DFT results

ordered PbZr0.5Ti0.5O3 (space group Pmm2), biaxially strained by -1.5% in the (001) plane
functional: PBE
volume: 15 Å3/atom

CrNbN2 (space group P3m1)
functional: PBE
mass per unit volume: 6.071 g/cm3
mean nearest-neighbour distance: 1.931 Å
a-axis lattice constant: 3.159 Å
unit-cell parameter c: 5.473 Å
Cr-site bond length averaged over the 4 nearest neighbours: 1.892 Å

YNa2S2F (space group Cmmm)
functional: HSE06@PBE
theoretical minimum direct band gap: 2.706 eV

CdSnS2, isolated sheet
functional: rSCAN
hole eff. mass (directional harmonic avg.): 0.600 m₀

ordered Sc0.75Al0.25N (space group P-43m), under uniaxial strain of -1.5% in the [110] direction
functional: PBEsol
frequency of the lowest Γ-point optical mode (negative values denote imaginary frequencies): 214.9 cm-1

MgHg5Se3Te3 (space group P3m1), on the lattice of MgCd5Se3Te3
functional: PBEsol
remark: doubtful
elastic stiffness constant C13: 33.37 GPa
elastic stiffness constant C33: 74.19 GPa
elastic stiffness constant C44: 10.39 GPa

GeSi2O6 (space group C2), +1% equibiaxial strain in (001), other strain components zero
functional: PBEsol
strain energy: 0.279 meV atom⁻¹
⟨σ_∥⟩ (tension positive): 0.758 GPa

TiRh2CuAl8 (space group Cmmm), +1.5% uniaxial strain along [001]
functional: PBE
volume: 18 Å3/atom